At the r2SCAN meta-GGA level, Ca$_2$GeAs$_2$ (P2$_1$/c, no. 14) shows a bulk over shear modulus of 1.62, a longitudinal sound speed of 4.56 km/s, a transverse sound speed of 2.65 km/s, a mean sound speed of 2.94 km/s, a Debye temperature of 302 K and a minimum lattice thermal conductivity of 0.65 W/(m K).